First-principles data

With DFT-LDA, we obtain for In₂Ga₂Se₃Te (space group P3m1) a frequency of the lowest Γ-point optical mode (negative values denote imaginary frequencies) of 19.34 1/cm.
Calculations on Al2PSb (space group P3m1) with CHGNet 0.3.0 (machine-learned potential) yield a frequency of the lowest Γ-point optical mode (negative values denote imaginary frequencies) of 69.64 1/cm.